Computed values

| formula | case | method | energy change of the cation on relaxation from the neutral geometry [eV] |
|---|---|---|---|
| gaseous SiH3(NEt2) | name: (diethylamino)silane | ωB97M-V//ωB97X-D3(BJ) | -0.45 |